α-cristobalite SiO$_2$(101) surface with 4.9 single silanol groups per nm², C atom (in C3H10HfNO2; bonded to 2 H, N and C) of the adsorbed product of the step O-Hf(NEtMe)2(OH)* + H2O → O-Hf(NEtMe)(OH)2* + HNEtMe (earlier: Hf(NEtMe)4 binds at O-H and loses NEtMe as HNEtMe, then H2O replaces the grafted group's NEtMe with OH, releasing HNEtMe), coverage = 0.61/nm2
functional: HSE06 ΔSCF on r2SCAN+rVV10 geometries
remark: its lab check passed, but had no case like this; the product may have lower forms
C 1s core-electron binding energy (CEBE) from the adsorbate-free substrate's vacuum level on a scale anchored to one measured line: 291.25 eV

Ru(0001)-(2×2) with 0.25 ML of O in hcp sites, C atom (bonded to 3 H and C; one of 3 alike) of intact adsorbed tBuNH2, coverage = 0.99/nm2
functional: PBEsol ΔSCF on r2SCAN+rVV10 geometries
remark: its lab check passed, but had no case like this; the hole is probably overscreened in this small cell
carbon 1s electron binding energy below the Fermi level after calibration against a single experimental peak: 284.50 eV

a-HfO$_2$ with OH coverage of 6.7 nm⁻², C atom (bonded to 3 H and Si; one of 3 alike) of intact adsorbed SiHMe3, coverage = 0.84/nm2
functional: r2SCAN ΔSCF on r2SCAN+rVV10 geometries
remark: its lab check passed, but had no case like this; one small patch, and a learned potential made the glass
C 1s core-electron binding energy (CEBE) from the adsorbate-free substrate's vacuum level on a scale anchored to one measured line: 289.06 eV

gaseous bis(1-dimethylamino-2-methyl-2-propoxo)germanium (Ge(dmamp)2), C atom (bonded to O and 3 C; C-O 1.41 Å, C-C 1.53 to 1.54 Å), isolated molecular species
functional: HSE06 ΔSCF on r2SCAN+rVV10 geometries
C 1s binding energy (referenced to the vacuum level, calibrated to one measured line): 291.38 eV
C 1s chemical shift referenced to the carbon atom bonded to 4 H in the free CH$_4$ molecule: 0.54 eV